{"compound": "Ni(dmap)2 + CH3 → Ni(CH3N(CH3)CHCH(CH3)O)(dmap) + CH4 (gas-phase abstraction)", "system": "dmap: 1-dimethylamino-2-propoxide", "method": "r2SCAN-D4//ωB97X-D3(BJ) (ωB97X-V for some structures)", "remark": "the same calculation in ωB97M-V missed its lab check on transition metals' reaction enthalpies; spin-contaminated", "reaction enthalpy at 298 K [kJ/mol]": -77.9}
{"compound": "the gas-phase protolysis SiH2I2 + (CH3)2NNH2 → SiH2INHN(CH3)2 + HI", "method": "PBE0-D3(BJ)//ωB97X-D3(BJ)", "reaction enthalpy at 298 K [kJ/mol]": 14.2}
{"compound": "gas-phase reaction BBrI2 + HI → BI3 + HBr", "method": "CCSD(T)//ωB97X-D3(BJ)", "reaction enthalpy at 298 K [kJ/mol]": 10.7}
{"compound": "vapor-phase exchange reaction [Sn(N(CH3)2)4] + Al(CH3)3 → [Sn(N(CH3)2)3(CH3)] + [Al(N(CH3)2)(CH3)2]", "method": "PW6B95-D3(BJ)//ωB97X-D3(BJ)", "remark": "not checked against measurements", "reaction enthalpy at 298 K [kJ/mol]": -81.3}